First-principles data

rutile SnO2 (P42/mnm), interstitial Mg, charge +2
functional: HSE06
Mg–O distance to the 2 nearest O neighbors: 1.89 Å
longitudinal force constant ΦL(Mg–O) for the 2 O atoms nearest to Mg: 10.2 eV/Å²
Mg–O distance (3rd to 6th nearest O atoms): 2.13 Å
k_stretch(Mg–O) for the 3rd–6th nearest O: 1.0 eV/Å²